DFT results

| Formula | Space group | System | Method | Remark | Result | lab value |
|---|---|---|---|---|---|---|
| Cd5S2Se3 | R3m | ε_biax = +0.5% in the (0001) plane | DFT-HSE06 | - | a 4.290 Å; c-axis length 52.15 Å; D_calc 5.172 g/cm3; average nearest-neighbor distance 2.602 Å; shortest Cd–neighbor distance in the first coordination shell 2.550 Å; distance from cadmium to the furthest atom in its first coordination sphere 2.663 Å | - |
| Ti6MoWCo4 | I4/mmm | - | DFT-r2SCAN | - | average volume per atom 13.9 Å^3/atom | - |
| CoRhFeGa | Pmmm | - | DFT (LDA) | - | electronic density of states near the Fermi level (within about 0.4 eV) 0.904 states/eV per atom; spin polarisation in the vicinity of the Fermi level -50.45 %; largest atomic spin magnetic moment 2.700 μB | - |
| In3Ga3Al2N8 | R3m | - | PET-OMAD-S (machine-learned potential) | - | lattice thermal conductivity at room temperature, averaged over x, y and z 50.43 W/m·K; basal-plane (⊥ c) lattice thermal conductivity at room temperature 62.70 W/m·K; lattice contribution to the c-axis thermal conductivity at room temperature 25.89 W/m·K; average κ_L at room temperature (isotopically pure) 52.40 W/m·K | - |
| Pb6S5Se | C2/m | - | DFT-r2SCAN | - | enthalpy of formation -0.69 eV per atom | - |
| CuAg2Al3S6 | C2 | - | DFT-PBEsol | - | longitudinal wave velocity of the polycrystalline aggregate 5.401 km/s; v_t (polycrystal) 2.512 km/s; Debye temperature from elastic wave velocities 311.6 K | - |
| SrPd2Ga | R-3m | - | DFT-PBEsol | - | enthalpy of formation -0.69 eV per atom | - |
| V2GeC | P63/mmc | - | DFT-HSE06 | - | enthalpy of formation -0.60 eV per atom | - |
| PdPt5Ge3 | Amm2 | - | DFT-PBEsol | - | compression modulus 207 GPa | - |
| ZrHfS3Te | P3m1 | ε_biax = -1% in the (0001) plane | r2SCAN+rVV10 | - | a 3.687 Å; c-axis length 12.52 Å; D_calc 5.557 g/cm3; average nearest-neighbor distance 2.603 Å; shortest Zr–neighbor distance in the first coordination shell 2.527 Å; distance from zirconium to the furthest atom in its first coordination sphere 2.527 Å | - |
| LuScTa2O8 | C2 | - | DFT-PBEsol | doubtful | effective mass of electrons 1.43 m_0 | - |
| chalcopyrite ZnSnN2 | I-42d | - | M06-SX | - | theoretical band gap E_g 1.60 eV | - |
| NbFe2In | Fm-3m | ε_biax = +1% in the (110) plane | DFT-HSE06 | - | average volume per atom 14.2 Å^3/atom | - |
| PdCu2 | C2/m | at 8 gigapascals | DFT (LDA) | - | electronic density of states near the Fermi level (within about 0.2 eV) 0.321 states/eV per atom | - |
| CsCa2InCl6 | R3 | - | DFT-r2SCAN | without LO-TO splitting | highest phonon wavenumber at q = 0 (without LO–TO splitting) 267 cm⁻¹ | - |
| CaNiCu2 | R3m | - | HISS | - | average volume per atom 17.8 Å^3/atom | - |
| Rb2CaZnF6 | Fm-3m | - | r2SCAN+D3(BJ) | - | softest optical mode frequency at q = 0 (negative if unstable) 73.75 cm⁻¹; mean electronic dielectric constant ε_∞ 2.222; directionally averaged long-wavelength refractive index 1.491; birefringence n_∥ − n_⊥ relative to the optic axis 0.000 | - |
| HfZrCoNi | Amm2 | - | PET-OMat-S (machine-learned potential) | - | compression modulus 148 GPa | - |
| MgCd2SSe2 | P3m1 | - | B3LYP | - | theoretical E_g (direct) 1.963 eV | - |
| PbSc2SnO6 | R3 | - | r2SCAN+rVV10 | - | enthalpy of formation -2.72 eV per atom | - |
| Mg2La2Pd | I4/mmm | ε_biax = -1.5% in the (001) plane | DFT-PBEsol | - | electronic density of states near the Fermi level (within about 0.2 eV) 0.891 states/eV per atom; avg. in-plane stress (+ = tension) -0.803 GPa | - |
| Li3Ti3Ir3Sn2Si | Imm2 | - | PET-OMat-S (machine-learned potential) | - | v_t (polycrystal) 2.771 km/s; Debye temperature from elastic wave velocities 373.3 K | - |
| wurtzite cadmium sulphide | - | uniaxial [1-100] strain of -2.25%, laterally clamped | mBJ | - | theoretical band gap E_g 2.68 eV | unstrained CdS (P63mc): band gap = 2.4 eV (295 K) |
| HfAu2 | I4/mmm | same cell size and shape as TiAu2 | PET-OMat-S (machine-learned potential) | without LO-TO splitting | highest phonon wavenumber at q = 0 (without LO–TO splitting) 164 cm⁻¹ | - |